MgCuP in F-43m was studied in OFR2, where its E_form equals -0.40 eV/atom. Within DFT (PBEsol), SrNiCu2 in R3m, rhombohedral is found to have an E_form of -0.03 eV/atom. Within DFT (PBEsol), W2AlSi3 in P4mm, tetragonal is found to have an E_form of -0.37 eV/atom. Within HSE06 hybrid DFT, Cs5RbCl2Br4 in C2/m, monoclinic is found to have an E_form of -2.00 eV/atom.